Computed values

| Formula | Symmetry | Theory | ΔE_f [eV per atom] |
|---|---|---|---|
| BiAg2SbSe4 | Cmme, orthorhombic | PET-MAD-S 1.6 (machine-learned potential) | -0.24 |